{"compound": "Zr2Ta2MoC5", "space_group": "Cm", "system": "Nb substituting for Ta (site 1 of 2), 1 in 6", "method": "DFT (PBEsol)", "substitution energy [eV]": 0.12}
{"compound": "Mo4C3", "space_group": "R3m", "method": "HSE12", "average DOS within approximately ±0.2 eV of the Fermi level [states/eV per atom]": 0.341}
{"compound": "monoclinic Ag2SrTe2(001)", "space_group": "C2/c", "system": "10.1 Å slab", "method": "r²SCAN+D3(BJ)-ATM", "specific surface energy [J/m2]": 0.31}
{"compound": "TaTeSe3", "space_group": "Ama2", "method": "HLE17", "average DOS within approximately ±0.4 eV of the Fermi level [states/eV per atom]": 0.329}
{"compound": "D019 YMg3", "system": "Al-for-Mg substitution, 1 of 18 replaced", "method": "r2SCAN meta-GGA", "a [angstrom]": 6.646, "lattice constant c [angstrom]": 5.128, "⟨d⟩ from the doped site to its 12 NNs [angstrom]": 3.231, "relative change in volume per atom [%]": -1.700}
{"compound": "monoclinic ZrIn2F6", "space_group": "C2/m", "method": "HSE12s", "theoretical E_g (direct) [eV]": 4.204}
{"compound": "NiGe4", "space_group": "P4/nbm", "system": "(101) surface, 5.7 Å film", "method": "DFT (PBEsol)", "specific surface energy [J/m2]": 0.80}
{"compound": "WMoS4", "system": "neutral S-on-Mo antisite in a sheet, 24-atom cell", "method": "HSE06 hybrid DFT", "height difference Δz between the highest and lowest atoms [angstrom]": 3.151, "average nearest-neighbor outward relaxation at the defect site [angstrom]": 0.046, "maximum host-atom displacement [angstrom]": 0.091}
{"compound": "monoclinic Ge8S3Se3Te2", "space_group": "Cm", "method": "rVV10", "remark": "doubtful", "electron band mass [m_0]": 0.28}
{"compound": "tetragonal AuNb3(110)", "space_group": "P4/mmm", "system": "11.9 Å slab", "method": "HISS", "average DOS within approximately ±0.2 eV of the Fermi level [states/eV per atom]": 0.639}
{"compound": "cubic BiRhS", "space_group": "P2_13", "method": "DFT (PBEsol)", "V/N [Å³ per atom]": 19.1}
{"compound": "trigonal BiInAuNi3(11-20)", "space_group": "P3m1", "system": "8.8 Å slab", "method": "HSE06 hybrid DFT", "theoretical bandgap [eV]": 0.00}